Simulation summary

Task: estimate the MN12-SX result for tetragonal Si₄C₃Ge [I4̄2m] (+1% uniaxial strain along [110], other dimensions held).
Answer: calculated min. direct gap 0.979 eV

Task: estimate the HSE03+SOC result for tetragonal YPd₂P₂ [P4/mmm].
Answer: calculated VBM–CBM gap 0.00 eV

Q: What does r2SCAN give for rhombohedral La₂FeZnO₆ [R3̄] (remark: doubtful; without LO-TO splitting)?
A: The top zone-centre optical mode is 643 cm-1.

Q: What does PBEsol give for rhombohedral Sr₃Bi₂Se₆ [R3̄m]?
A: The calculated min. direct gap is 0.621 eV.

Q: What does HISS give for TiPt2 [I4/mmm]?
A: The calculated VBM–CBM gap is 0.00 eV.

Q: What does r2SCAN give for tetragonal SrMg₂Sn₂ [I4/mmm]?
A: The B0 is 37 GPa.

Q: What does HSE06+BSE give for rhombohedral Sc₂CdO₄ [R3m] (on the lattice of Sc2ZnO4)?
A: The ground-state direct-exciton binding energy is 0.478 eV, the energy of the lowest optically active exciton is 3.548 eV and the n at 589 nm including e–h interaction is 2.122.

Q: What does PBEsol give for trigonal WMoC [P3̄m1]?
A: The volume is 12.3 Å3/atom.